Simulation summary

A15 niobium-tin
functional: WC
density of states N(E) averaged over approximately E_F ± 0.2 eV: 1.447 states/eV per atom

TiIn [No. 123]
functional: GGA-PBE
V/N: 19.2 Å³/atom

AgCu3Pd2Sn2 [No. 160]
functional: MACE-MPA-0 (machine-learned potential)
V/N: 16.0 Å³/atom

Ba3TaTi2O9 [P4/mmm], -1% uniaxial strain along [110]
functional: GGA-PBE
density of states N(E) averaged over approximately E_F ± 0.4 eV: 0.187 states/eV per atom
near-E_F spin polarization: 17.52 %
E_strain: 1.168 meV atom⁻¹
tension-positive uniaxial stress: -2.610 GPa

BiTe3 [R3m]
functional: MACE-MPA-0 (machine-learned potential)
heat of formation: -0.01 eV/atom

SrMg2Co9 [P63/mmc]
functional: GGA-PBE
net spin moment: 1.14 μB/atom

In3Ga2N5 [No. 8], under uniaxial strain of +1.5% in the [010] direction
functional: HSE06@PBE
theoretical E_gap: 1.14 eV

Fe2ZrSi2 [No. 139]
functional: GGA-PBEsol
V/N: 13.4 Å³/atom